r2SCAN meta-GGA gives CrB-type VB a lowest optical phonon frequency at Γ (imaginary shown as negative) of 283.5 1/cm.
r2SCAN meta-GGA predicts that AlB2-type VB2 (P6/mmm) has a resistivity ρ at 300 K of 8.0 μΩ cm. Measurements on VB2 (P6/mmm) find a resistivity of 13 μΩ cm.
r2SCAN meta-GGA predicts that AgBiW2O8 (I-4) has an effective mass of electrons of 1.23 m0.
DFT (PBEsol) gives K4BeP2 (R-3m) a highest Gamma-point phonon wavenumber of the calculated cell of 858.4 1/cm.
r2SCAN meta-GGA gives Mo (Im-3m) (+1.6% biaxial strain in the (111) plane, other dimensions held) an average nearest-neighbor distance of 2.728 Å, a shortest Mo–X distance (X in the first shell) of 2.728 Å and a longest center-to-vertex distance in the Mo coordination polyhedron of 2.766 Å.
HSE06 hybrid DFT predicts that Ca2La4Sn2ON (I4/mmm) has a near-Fermi-level density of states (DOS, window half-width ≈ 0.2 eV) of 0.512 states/eV per atom, an arithmetic mean of the Voigt and Reuss shear moduli of 43.20 GPa, a modulus of elasticity (Hill average) of 107.4 GPa, a single-crystal elastic constant C11 of 119.4 GPa, a single-crystal elastic constant C12 of 54.00 GPa and a single-crystal elastic constant C13 of 43.40 GPa.
r2SCAN meta-GGA gives YHfAs (P4/nmm) an E_form of -1.06 eV per atom.
r2SCAN meta-GGA predicts that Ga3AlPSb3 (Amm2) has a calculated E_gap of 0.00 eV.
r2SCAN+D4 gives Fr2CsI3Cl6 (C2/m) a calculated E_gap of 2.54 eV.
DFT-LDA predicts that ZrAgZn4 (F-43m) has a cell volume per atom of 15.1 Å³ per atom.
r2SCAN meta-GGA gives MgLaAuGe2 (I-4m2) (remark: doubtful) a Drude plasma frequency for light polarized along c of 4.237 eV.
DFT (PBEsol) gives PdSn (P6_3/mmc) a lowest optical phonon frequency at Γ (imaginary shown as negative) of 110.3 1/cm.